O interstitial at the asymmetric Σ27 (1 -4 1)/(-11 -4 5) grain boundary in fcc Ir (35.4° misorientation), site 40 of 123, sorted from most to least stable with an ML potential, 1.06 solute atoms nm⁻² / PBEsol with spin–orbit coupling + Landauer transport (remark: the same calculation in r2SCAN missed its lab check on pure metals' clean boundaries; the solute changed the boundary's structure) / increase in resistance-area product over the clean boundary 0.029 fΩ m² / RA product 0.677 fΩ m² / R̄ (incident from (1 -4 1) grain) 56.8 % / R̄ (incident from (-11 -4 5) grain) 56.5 % / area-normalized Landauer conductance 0.8368 ×10¹⁵ S/m²
bcc-W Σ17(530)[001] STGB (solute: B), interstitial impurity, 3.42 impurity atoms per nm² / PBEsol with spin–orbit coupling + Landauer transport (remark: the same calculation in r2SCAN missed its lab check on pure metals' clean boundaries; the solute changed the boundary's structure; the functionals differ widely on the added resistance; may not be converged) / increase in resistance-area product over the clean boundary 0.020 fΩ m² / RA product 1.64 fΩ m² / mean probability of electron backscattering at the interface 56.2 % / area-normalized Landauer conductance 0.3426 ×10¹⁵ S/m²
Ta-doped Σ3 (112)[1-10] symmetric tilt grain boundary of fcc Rh, on Rh sites, solute coverage 5.65 atoms/nm² / r2SCAN + Landauer transport (remark: this method missed its lab check on pure metals' clean boundaries; the solute hardly binds there; the solute's site lies off the boundary plane; may not be converged) / increase in resistance-area product over the clean boundary 0.31 fΩ m² / RA product 0.677 fΩ m² / mean probability of electron backscattering at the interface 61.1 % / area-normalized Landauer conductance 0.9018 ×10¹⁵ S/m²
Ni substituting for Cu at the (211) twin boundary in θ-CuAl2, 1.36 solute atoms per nm² / PBEsol + Landauer transport (remark: the same calculation in r2SCAN missed its lab check on pure metals' clean boundaries; may include another fault beside the boundary; may not be converged) / increase in resistance-area product over the clean boundary 0.010 fΩ m² / RA product 0.877 fΩ m² / mean probability of electron backscattering at the interface 46.4 % / area-normalized Landauer conductance 0.5290 ×10¹⁵ S/m²